Compound & Symmetry & Case & Method & Calculated band gap [eV] \\
\hline
WFe2Zn & P4/mmm & - & HSE12 & 0.0 \\
Pd2CoNiSb8 & P-1 & +0.75% biaxial strain in the (001) plane & PBEsol & 0.0 \\
Ge4 N8 Pb1 Si1 & I-4 & -1.6% uniaxial strain along [001] & r2SCAN & 1.6 \\
La8Y2Sb2SeS3 & C2/m & - & PBEsol & 0.0 \\